[r2SCAN] AlInN₂ (P3m1, #156): cell parameter a = 3.309 Å, c-axis length = 5.456 Å
[PBEsol] (001) Ag₂Li surface (P2/m, #10), 20.7 Å film: average nearest-neighbor distance ⟨dNN⟩ = 2.759 Å, slab thickness between the outermost nuclei = 18.61 Å, shortest interatomic contact = 2.719 Å
[r2SCAN] BaLaO₆PPb (F-43m, #216): V/N = 13.7 Å³ per atom
[r2SCAN] PtSi₂Ti, thin film exposing the (010) face, about 9 Å thick (on the ordered crystal's own axes), with Ge for the outermost Si: mean density of states in a window of roughly ±0.2 eV centred on EF = 0.519 states/eV per atom
[HSE06+D3(BJ)] GeP, sheet: IP = 6.01 eV
[MACE-MPA-0 (machine-learned potential)] (001) MgNb₂O₅ surface (Cmcm, #63), 9.8 Å film: γ_surf = 0.64 J/m^2
[r2SCAN+D3(BJ)] GaInO₃ (P6₃/mmc, #194): calculated largest spacing between adjacent energy levels near the Fermi level = 1.905 eV, calculated E_LUMO − E_HOMO = 1.905 eV [measured: GaInO3 (β-Ga2O3 type, C2/m): band gap 3.3 eV (approximate)]
[PBE+D3(BJ)] Sn2S3Se (P3m1), neutral Se-on-Sn antisite (next to 3 S and 3 Se), 24-atom cell: average outward displacement of the defect's nearest neighbors = -0.021 Å, max. displacement of host atoms = 0.047 Å